Compound & System & Functional & Remark & Result \\
\hline
isolated Al adatom at the A-type step (square microfacet) of Zn(0001) & - & r2SCAN+rVV10 & this method missed its lab check on barriers; the search for paths was incomplete; the adatom is metastable, as it's lower once it enters or rearranges the surface; a saddle lies slightly off the traced path & diffusion barrier for hops on the terrace above the step 0.028 eV; barrier to adatom hopping along the ascending step edge, on the lower terrace side 0.212 eV; E$_{hop}$ for descent over the step (from the upper edge) 0.137 eV; ΔE$_{ES}$ for the hopping mechanism, E$_{TS}$(descent) − E$_{TS}$(terrace) 0.109 eV; push-out barrier for step descent, from the upper edge 0.052 eV; excess energy of the exchange-descent transition state over the terrace-diffusion transition state 0.024 eV \\
amorphous mixed oxide of indium, gallium and zinc in the atomic proportions 4:1:1 & O atom (neighbours In at 2.11 Å (which has 5 O), In at 2.11 Å (4 O), In at 2.13 Å (6 O), Zn at 2.23 Å (3 O); 2.64 Å from the defect) at an O vacancy with one H 2.9 Å away (charge 0; as H on metal; the missing O was bonded to 3 In and 1 Zn; the metals nearest to the vacant site are In at 2.1 Å, In at 2.2 Å, Zn at 2.3 Å, In at 2.3 Å and In at 3.6 Å) & HSE06 on r2SCAN geometries & a learned potential made the glass; it may ionize in a larger cell; this form is never the stable one in HSE06 & l = 0 component of the spin population in the atom's PAW augmentation sphere 0.011 electrons; atomic p spin population (PAW sphere) 0.037 electrons \\